Calculated properties

* Ru(0001) surface with a monolayer of hydrogen adsorbed at fcc hollow sites, surface Ru atom (bonded to 2 H and 9 Ru; level with the adsorbate-free surface's top heavy atom; one of 2 alike) beside reacted CF2 (turned into CHF2 (with H from the slab, on Ru)), areal coverage of 0.99 per square nanometer: r²SCAN ΔSCF on r²SCAN+rVV10 geometries (remark: its lab check passed, but had no case like this; other products may be lower) binding energy E$_b$ of the ruthenium 3d5/2 level with respect to the Fermi energy after calibration to one experimental line 279.71 eV, Ru 3d5/2 CLS relative to the substrate component -0.28 eV, initial-state contribution to the substrate-referenced ruthenium 3d5/2 binding-energy shift -0.22 eV, final-state relaxation term in BE(Ru 3d5/2) − BE(substrate Ru 3d5/2) -0.06 eV
* clean RuAl(110), surface Ru atom (bonded to 6 Al and 4 Ru, and to W of the adsorbate; 0.4 Å below the adsorbate-free surface's top heavy atom) beside intact adsorbed WF6, areal coverage of 1.00 per square nanometer: r²SCAN ΔSCF on r²SCAN+rVV10 geometries (remark: its lab check passed, but had no case like this; partly dissociated, with a bond stretched by over 18%; its calibration, in a metal, may not carry over; at best metastable, as a reacted form is lower) binding energy E$_b$ of the ruthenium 3d5/2 level with respect to the Fermi energy after calibration to one experimental line 279.17 eV